When orthorhombic SrPdP in Amm2 is calculated with vdW-DF2, the formation energy from the elements is -1.0 eV/atom.

We ran GAM on hexagonal YScCTe in P63mc (remark: doubtful: it includes the strain energy of another functional's geometry) and found that its formation energy from the elements is -0.3 eV/atom.

We ran r2SCAN on trigonal HfZrSbAs in P-3m1 and found that its formation energy from the elements is -1.0 eV/atom.

When cubic Ti3Ga2O in P4132 is calculated with vdW-DF2 (remark: doubtful: it includes the strain energy of another functional's geometry), the formation energy from the elements is -1.1 eV/atom.

We ran PET-OMat-S (machine-learned potential) on orthorhombic Rh3Co4Ti in Pmm2 and found that its formation energy from the elements is -0.1 eV/atom.

We ran BEEF-vdW on Cs3Rb2AuSb2 in R-3m and found that its formation energy from the elements is -0.5 eV/atom.

We ran r2SCAN+D4+SOC on a freestanding sheet of monoclinic Sb2SSeTe in C2/m (thickness 1 layer) (remark: doubtful: it includes the strain energy of another functional's geometry) and found that its formation energy from the elements is -0.2 eV/atom.

We ran HSE06 on monoclinic TaSiC2 in Cm (remark: doubtful: it includes the strain energy of another functional's geometry) and found that its formation energy from the elements is 0.0 eV/atom.

When cubic MoMnIrSi in F-43m is calculated with TM (remark: doubtful: it includes the strain energy of another functional's geometry), the formation energy from the elements is -0.5 eV/atom.

We ran BEEF-vdW on orthorhombic YPtAg in Cmcm (remark: doubtful: it includes the strain energy of another functional's geometry) and found that its formation energy from the elements is -0.8 eV/atom.

We ran rev-vdW-DF2 on cubic Y4Po3Te in Pm-3m and found that its formation energy from the elements is -1.1 eV/atom.

We ran PET-OMat-S (machine-learned potential) on tetragonal SrAuZn3 in I4mm and found that its formation energy from the elements is -0.4 eV/atom.